crystal & system & functional & remark & result \\
\hline
amorphous In-Ga-Zn oxide (In:Ga:Zn = 2:2:1) & O atom (neighbours Ga at 1.81 Å (which has 4 O), Ga at 1.92 Å (5 O), In at 2.18 Å (6 O)), defect-free, quenched sample 1, 1 eV broadening, energy scale calibrated to ZnO's measured peak & r2SCAN with half a core hole & such values missed their lab check; a learned potential made the glass & onset of the O K-edge absorption (where the cross-section reaches 0.25 Mb) 532.31 eV; centroid of the O K-edge absorption (over 528 to 548 eV) 538.66 eV; peak energy of the O K-edge absorption (1st of 2 peaks) 537.2 eV; peak energy of the O K-edge absorption (2nd of 2 peaks) 543.6 eV \\
amorphous In2O3 & O atom (neighbours In at 2.04 Å (which has 5 O), In at 2.12 Å (6 O), In at 2.13 Å (5 O); 2.6 Å from the defect) at an O vacancy (charge +2; the missing O was bonded to 4 In; nearest metals In at 2.3 Å, In at 2.5 Å, In at 2.5 Å, In at 2.6 Å and In at 3.1 Å), 1 eV broadening, energy scale calibrated to ZnO's measured peak & r2SCAN with half a core hole & such values missed their lab check; a learned potential made the glass & onset of the O K-edge absorption (where the cross-section reaches 0.25 Mb) 531.10 eV; centroid of the O K-edge absorption (over 528 to 548 eV) 538.40 eV; peak energy of the O K-edge absorption (1st of 4 peaks) 533.2 eV; peak energy of the O K-edge absorption (2nd of 4 peaks) 536.6 eV; peak energy of the O K-edge absorption (3rd of 4 peaks) 540.2 eV; peak energy of the O K-edge absorption (4th of 4 peaks) 544.9 eV \\
amorphous In-Ga-Zn-O (In:Ga:Zn = 10:1:1) & O atom (neighbours Ga at 1.86 Å (which has 4 O), In at 2.06 Å (5 O), In at 2.17 Å (3 O); 3.22 Å from the defect) at an O vacancy (charge 0; the missing O was bonded to 3 In; nearest metals In at 1.4 Å, In at 2.1 Å, In at 2.2 Å, In at 3.2 Å and In at 3.6 Å), 1 eV line broadening, absolute energy scale set by the measured peak of ZnO & r2SCAN with half a core hole & such values missed their lab check; a learned potential made the glass & onset of the O K-edge absorption (where the cross-section reaches 0.25 Mb) 531.28 eV; centroid of the O K-edge absorption (over 528 to 548 eV) 538.34 eV; peak energy of the O K-edge absorption (1st of 4 peaks) 535.1 eV; peak energy of the O K-edge absorption (2nd of 4 peaks) 537.6 eV; peak energy of the O K-edge absorption (3rd of 4 peaks) 539.1 eV; peak energy of the O K-edge absorption (4th of 4 peaks) 540.4 eV \\
amorphous In-Ga-Zn-O (In:Ga:Zn = 2:1:1) & O atom (neighbours Ga at 2.01 Å (which has 5 O), In at 2.03 Å (4 O), In at 2.27 Å (5 O), In at 2.27 Å (5 O); 2.59 Å from the defect) at an O vacancy (charge 0; the missing O was bonded to 4 In; nearest metals In at 1.7 Å, In at 1.9 Å, In at 2.4 Å, In at 2.7 Å and In at 3.6 Å), 1 eV line broadening, absolute energy scale set by the measured peak of ZnO & LAK with a full core hole on r2SCAN geometries & such values missed their lab check; a learned potential made the glass & onset of the O K-edge absorption (where the cross-section reaches 0.25 Mb) 531.30 eV; centroid of the O K-edge absorption (over 528 to 548 eV) 538.32 eV; peak energy of the O K-edge absorption (1st of 3 peaks) 532.3 eV; peak energy of the O K-edge absorption (2nd of 3 peaks) 534.8 eV; peak energy of the O K-edge absorption (3rd of 3 peaks) 537.5 eV \\
amorphous In-Ga-Zn-O (In:Ga:Zn = 5:1:3) & O atom (neighbours Zn at 1.91 Å (which has 4 O), Zn at 2.00 Å (4 O), Zn at 2.03 Å (5 O), In at 2.12 Å (5 O)), quenched structure 1, no defects, broadening of 1 eV, energy axis shifted so the ZnO peak matches experiment & r2SCAN with a full core hole & such values missed their lab check; a learned potential made the glass & onset of the O K-edge absorption (where the cross-section reaches 0.25 Mb) 532.13 eV; centroid of the O K-edge absorption (over 528 to 548 eV) 538.61 eV; peak energy of the O K-edge absorption (1st of 2 peaks) 534.8 eV; peak energy of the O K-edge absorption (2nd of 2 peaks) 544.5 eV \\
amorphous In-Ga oxide (In:Ga = 3:1) & O atom (neighbours Ga at 1.84 Å (which has 4 O), Ga at 1.87 Å (5 O), In at 2.22 Å (6 O)), defect-free, quenched sample 4, 1 eV broadening, energy scale calibrated to ZnO's measured peak & r2SCAN with a full core hole & such values missed their lab check; a learned potential made the glass & onset of the O K-edge absorption (where the cross-section reaches 0.25 Mb) 532.16 eV; centroid of the O K-edge absorption (over 528 to 548 eV) 538.69 eV; peak energy of the O K-edge absorption (1st of 3 peaks) 534.1 eV; peak energy of the O K-edge absorption (2nd of 3 peaks) 536.8 eV; peak energy of the O K-edge absorption (3rd of 3 peaks) 540.9 eV \\
amorphous InGaZnO$_{4}$ & O atom (neighbours Ga at 1.87 Å (which has 4 O), Zn at 1.89 Å (4 O), Zn at 1.96 Å (4 O); 2.54 Å from the defect) at an O vacancy (charge 0; the missing O was bonded to 1 In and 3 Zn; nearest metals In at 1.6 Å, Zn at 1.8 Å, Zn at 2.2 Å, Zn at 2.6 Å and In at 3.2 Å), 1 eV line broadening, absolute energy scale set by the measured peak of ZnO & r2SCAN with half a core hole & such values missed their lab check; a learned potential made the glass & onset of the O K-edge absorption (where the cross-section reaches 0.25 Mb) 531.92 eV; centroid of the O K-edge absorption (over 528 to 548 eV) 539.03 eV; peak energy of the O K-edge absorption (1st of 4 peaks) 535.0 eV; peak energy of the O K-edge absorption (2nd of 4 peaks) 538.2 eV; peak energy of the O K-edge absorption (3rd of 4 peaks) 542.5 eV; peak energy of the O K-edge absorption (4th of 4 peaks) 545.0 eV \\
amorphous In-Ga-Zn-O (In:Ga:Zn = 3:1:2) & O atom (of a hydroxyl; neighbours Zn at 2.07 Å (which has 4 O), In at 2.12 Å (5 O); H at 0.981 Å; 0.98 Å from the defect) at interstitial H (charge +1; as a hydroxyl; nearest metals Zn at 2.4 Å, In at 2.7 Å, In at 2.7 Å, In at 2.7 Å and Ga at 3.4 Å), 1 eV line broadening, absolute energy scale set by the measured peak of ZnO & r2SCAN with half a core hole & such values missed their lab check; a learned potential made the glass & onset of the O K-edge absorption (where the cross-section reaches 0.25 Mb) 532.96 eV; centroid of the O K-edge absorption (over 528 to 548 eV) 539.89 eV; peak energy of the O K-edge absorption (the only peak) 538.9 eV \\
amorphous oxide of In and Ga in the atomic ratio 1:1 & O atom (neighbours In at 2.04 Å (which has 6 O), In at 2.14 Å (5 O), In at 2.15 Å (7 O); 3.4 Å from the defect) at an O vacancy (charge 0; the missing O was bonded to 1 In and 2 Ga; nearest metals Ga at 1.4 Å, Ga at 1.6 Å, In at 2.6 Å, In at 3.8 Å and In at 3.9 Å), 1 eV line broadening, absolute energy scale set by the measured peak of ZnO & r2SCAN with half a core hole & such values missed their lab check; a learned potential made the glass & onset of the O K-edge absorption (where the cross-section reaches 0.25 Mb) 531.12 eV; centroid of the O K-edge absorption (over 528 to 548 eV) 538.52 eV; peak energy of the O K-edge absorption (1st of 4 peaks) 533.4 eV; peak energy of the O K-edge absorption (2nd of 4 peaks) 540.0 eV; peak energy of the O K-edge absorption (3rd of 4 peaks) 543.2 eV; peak energy of the O K-edge absorption (4th of 4 peaks) 546.4 eV \\
amorphous In-Ga-Zn-O (In:Ga:Zn = 1:3:2) & O atom (neighbours Ga at 1.80 Å (which has 4 O), Ga at 1.83 Å (4 O), Ga at 2.34 Å (5 O); 2.99 Å from the defect) at an O vacancy (charge +2; the missing O was bonded to 1 Ga and 2 Zn; nearest metals Zn at 2.4 Å, Zn at 2.6 Å, Ga at 2.8 Å, Ga at 3.4 Å and Ga at 3.4 Å), 1 eV line broadening, absolute energy scale set by the measured peak of ZnO & LAK with a full core hole on r2SCAN geometries & such values missed their lab check; a learned potential made the glass & onset of the O K-edge absorption (where the cross-section reaches 0.25 Mb) 531.64 eV; centroid of the O K-edge absorption (over 528 to 548 eV) 538.70 eV; peak energy of the O K-edge absorption (1st of 5 peaks) 533.3 eV; peak energy of the O K-edge absorption (2nd of 5 peaks) 537.0 eV; peak energy of the O K-edge absorption (3rd of 5 peaks) 539.1 eV; peak energy of the O K-edge absorption (4th of 5 peaks) 544.7 eV \\
amorphous In-Ga-Zn-O (In:Ga:Zn = 1:2:1) & O atom (neighbours Ga at 1.83 Å (which has 4 O), Zn at 1.95 Å (4 O), In at 2.21 Å (6 O), Zn at 2.26 Å (4 O); 2.95 Å from the defect) at an O vacancy (charge 0; the missing O was bonded to 1 In, 1 Ga and 1 Zn; nearest metals Ga at 1.6 Å, Zn at 1.8 Å, In at 2.0 Å, Zn at 3.4 Å and Ga at 3.5 Å), 1 eV line broadening, absolute energy scale set by the measured peak of ZnO & LAK with a full core hole on r2SCAN geometries & such values missed their lab check; a learned potential made the glass & onset of the O K-edge absorption (where the cross-section reaches 0.25 Mb) 532.02 eV; centroid of the O K-edge absorption (over 528 to 548 eV) 538.63 eV; peak energy of the O K-edge absorption (1st of 4 peaks) 533.5 eV; peak energy of the O K-edge absorption (2nd of 4 peaks) 535.2 eV; peak energy of the O K-edge absorption (3rd of 4 peaks) 537.6 eV; peak energy of the O K-edge absorption (4th of 4 peaks) 539.4 eV \\
amorphous Ga2O3 & O atom (neighbours Ga at 1.83 Å (which has 4 O), Ga at 1.92 Å (5 O), Ga at 1.99 Å (3 O); 3.23 Å from the defect) at an O vacancy (charge 0; the missing O was bonded to 3 Ga; nearest metals Ga at 1.6 Å, Ga at 1.6 Å, Ga at 3.0 Å, Ga at 3.1 Å and Ga at 3.8 Å), 1 eV broadening, energy scale calibrated to ZnO's measured peak & r2SCAN with a full core hole & such values missed their lab check; a learned potential made the glass & onset of the O K-edge absorption (where the cross-section reaches 0.25 Mb) 532.76 eV; centroid of the O K-edge absorption (over 528 to 548 eV) 538.42 eV; peak energy of the O K-edge absorption (1st of 3 peaks) 534.6 eV; peak energy of the O K-edge absorption (2nd of 3 peaks) 536.5 eV; peak energy of the O K-edge absorption (3rd of 3 peaks) 542.5 eV \\
amorphous oxide of In and Zn in the atomic ratio 1:1 & O atom (of a hydroxyl; neighbours Zn at 1.97 Å (which has 4 O), Zn at 2.06 Å (4 O), Zn at 2.46 Å (5 O); H at 1.024 Å; 1.02 Å from the defect) at interstitial H (charge +1; as a hydroxyl; nearest metals Zn at 2.2 Å, Zn at 2.3 Å, In at 2.4 Å, Zn at 2.8 Å and In at 2.9 Å), 1 eV line broadening, absolute energy scale set by the measured peak of ZnO & r2SCAN with a full core hole & such values missed their lab check; a learned potential made the glass & onset of the O K-edge absorption (where the cross-section reaches 0.25 Mb) 533.05 eV; centroid of the O K-edge absorption (over 528 to 548 eV) 539.42 eV; peak energy of the O K-edge absorption (1st of 4 peaks) 535.1 eV; peak energy of the O K-edge absorption (2nd of 4 peaks) 536.9 eV; peak energy of the O K-edge absorption (3rd of 4 peaks) 540.1 eV; peak energy of the O K-edge absorption (4th of 4 peaks) 545.4 eV \\
amorphous In-Ga-Zn-O (In:Ga:Zn = 3:1:1) & O atom (neighbours Ga at 1.91 Å (which has 5 O), Zn at 1.98 Å (4 O), Zn at 2.06 Å (5 O), In at 2.08 Å (6 O); 3.38 Å from the defect) at an O vacancy (charge 0; the missing O was bonded to 2 In and 1 Zn; nearest metals In at 1.7 Å, Zn at 1.8 Å, In at 1.9 Å, In at 3.3 Å and Zn at 3.3 Å), 1 eV line broadening, absolute energy scale set by the measured peak of ZnO & r2SCAN with half a core hole & such values missed their lab check; a learned potential made the glass; it may ionize in a larger cell; includes a lasting rearrangement of the glass & onset of the O K-edge absorption (where the cross-section reaches 0.25 Mb) 532.36 eV; centroid of the O K-edge absorption (over 528 to 548 eV) 538.99 eV; peak energy of the O K-edge absorption (1st of 2 peaks) 535.7 eV; peak energy of the O K-edge absorption (2nd of 2 peaks) 537.2 eV \\
amorphous In-Ga-Zn-O (In:Ga:Zn = 4:2:3) & O atom (neighbours Ga at 1.85 Å (which has 4 O), Ga at 1.85 Å (4 O), In at 2.21 Å (6 O)), quenched structure 2, no defects, broadening of 1 eV, energy axis shifted so the ZnO peak matches experiment & r2SCAN with a full core hole & such values missed their lab check; a learned potential made the glass & onset of the O K-edge absorption (where the cross-section reaches 0.25 Mb) 532.58 eV; centroid of the O K-edge absorption (over 528 to 548 eV) 538.70 eV; peak energy of the O K-edge absorption (1st of 3 peaks) 535.5 eV; peak energy of the O K-edge absorption (2nd of 3 peaks) 537.6 eV; peak energy of the O K-edge absorption (3rd of 3 peaks) 546.4 eV \\
amorphous In-Ga-Zn-O (In:Ga:Zn = 1:3:6) & O atom (neighbours Ga at 1.87 Å (which has 4 O), Zn at 1.95 Å (4 O), Zn at 2.10 Å (4 O), Zn at 2.11 Å (4 O)), quenched structure 4, no defects, broadening of 1 eV, energy axis shifted so the ZnO peak matches experiment & r2SCAN with a full core hole & such values missed their lab check; a learned potential made the glass & onset of the O K-edge absorption (where the cross-section reaches 0.25 Mb) 532.39 eV; centroid of the O K-edge absorption (over 528 to 548 eV) 538.74 eV; peak energy of the O K-edge absorption (1st of 4 peaks) 534.8 eV; peak energy of the O K-edge absorption (2nd of 4 peaks) 538.3 eV; peak energy of the O K-edge absorption (3rd of 4 peaks) 542.2 eV; peak energy of the O K-edge absorption (4th of 4 peaks) 544.6 eV \\